DFT results

At the r2SCAN level, the point defect Sb_Mg (site 2 of 2) in ordered Mg₀.₄Zn₀.₆S (space group R3m) (1 out of 8) shows an a of 3.882 angstrom, a c of 48.59 angstrom, an avg. dopant–NN distance (4 neighbors) of 2.709 angstrom and an atomic volume change ΔΩ/Ω0 of 1.673 %.
At the LDA level, the point defect Sn_Sb in Li₂RuSb₂ (space group Cmcm) (dopant: Sn, 25%) shows a D(E) averaged from about 0.4 eV below to about 0.4 eV above EF of 0.564 states/eV per atom.
According to PBEsol, a neutral H interstitial in LaTaO4 (space group Cmc21) (24-atom cell) has a largest host-atom relaxation distance of 0.647 angstrom.
At the r2SCAN level, In₅N₂As₃(112̄0) surface (space group R3m) (4.0 Å thick) shows an ionization energy of 5.46 eV.
At the PBEsol level, iron (Fe) (space group Fm3̄m) (remark: doubtful) shows an a of 3.404 angstrom, a ρ_calc of 9.400 g cm⁻³, an average distance from each atom to its closest neighbor of 2.407 angstrom and a shortest interatomic distance d_min of 2.407 angstrom. Experimentally, it has a = 3.591 Å (γ, fcc, 295 K). Experimentally, Fe (Im-3m) has a density of 7.874 g/cm³ (at STP).
At the GFN1-xTB (tight binding) level, InGa₂Al₃P₆ (space group P31m) shows a longitudinal wave speed cL in a polycrystal of 6.060 km s⁻¹, a transverse sound velocity vt of the polycrystalline aggregate of 3.327 km s⁻¹ and a θD^el of 391.7 K.
According to PBE, the (110) surface of AlSb (space group F-43m) (4.4 Å film) has an electron affinity χ of 3.70 eV. Experiment gives it an electron affinity of 3.65 eV (single crystal, (110) face, photoelectric threshold minus gap).
According to PBE+D3(BJ), MnBi2Se2Te2 (space group R3m) has a mean atomic volume of 27.8 Å3/atom.
At the SCAN level, Fe substituting for Zn (site 2 of 3) in Mg2Zn3O5 (space group Cm) (1 in 9) shows a net μ_spin per cell of 4.087 μB and a largest local magnetic moment (spin contribution) of 3.590 μB.
At the RPBE level, the point defect V_Zr⁰ in ordered Hf₀.₅Zr₀.₅As₂ (space group Pmn2₁) (cell size N_atoms = 24) shows a D(E) averaged from about 0.4 eV below to about 0.4 eV above EF of 0.309 states/eV per atom.
According to LDA, the point defect Cd_Ga (site 2 of 4) in Ga₂AlN₂P (space group Cm) (1 out of 8) (remark: doubtful: it includes the strain energy of another functional's geometry) has a substitutional energy of 1.22 eV.
According to PBE, the point defect Mg_Li in lithium tin trichloride (LiSnCl₃) (space group R3c) (1 out of 6) (remark: doubtful) has a largest local magnetic moment (spin contribution) of 0.361 μB.
According to PBEsol, SnCSi₄ (space group P1) has a mean nearest-neighbour (NN) distance of carbon for a coordination number of 4 of 1.960 angstrom.
At the vdW-DF-cx level, the point defect P_S (site 3 of 3) in ordered Zr₀.₅Ti₀.₅S₁.₅Se₀.₅ (space group P3m1) (1 out of 12) shows a theoretical gap between the highest occupied and lowest unoccupied levels of 0.000 eV.
At the PBEsol level, the point defect Alᵢ⁰ in Ta₆AlSiC₄ (space group P6̄m2) (cell size N_atoms = 48) shows a largest host-atom relaxation distance of 0.878 angstrom.
According to PBEsol, beta-gallium oxide(1 0 0) surface (space group C2/m) (17.9 Å thick) has an ionization energy of 7.07 eV.
At the PBEsol level, B31 nickel monosilicide(0 0 1) surface (11.0 Å thick) shows an average distance from each atom to its closest neighbor of 2.260 angstrom, a z_max − z_min of the slab's atomic positions of 9.578 angstrom and a shortest interatomic distance d_min of 2.225 angstrom.
According to r2SCAN, the (101̄1) surface plane of titanium dioxide (TiO₂) (space group P6₂22) (7.8 Å thick) has an ionization energy of 8.26 eV. Measurements on TiO2 (anatase, I41/amd) find an ionisation energy of 7.3 eV (valence band maximum relative to vacuum).
According to PBEsol, Ba₂S₃(1 1 0) surface (space group I4₁md) (8.6 Å thick) has an electron affinity χ of 2.08 eV.
At the PBEsol level, ScTaO4 (space group I-4m2) shows an elastic stiffness constant C44 of 32.78 GPa.
At the PBEsol level, the point defect As_Sb⁰ (next to 4 Ga) in ordered In₀.₂₅Ga₀.₇₅As₀.₅Sb₀.₅ (space group Amm2) (cell size N_atoms = 32) shows a theoretical gap between the highest occupied and lowest unoccupied levels of 0.000 eV.
According to HSE06@PBE, a 2D slab of SnGePCl (space group Pmn2₁) (number of layers: 1) has a theoretical Eg of 1.55 eV.
At the PBE level, the point defect V_Ga⁰ in zinc-blende gallium antimonide (space group F4̄3m) (Ga-rich case, periodic cell with 32 atoms) (remark: doubtful) shows a ΔEf of 1.57 eV.
According to PBEsol, Mg substituting for Zn in CdZnSe2 (space group P-4m2) (1 in 8) has an a of 4.146 angstrom, a c of 5.925 angstrom, an avg. dopant–NN distance (4 neighbors) of 2.570 angstrom and an atomic volume change ΔΩ/Ω0 of 0.954 %.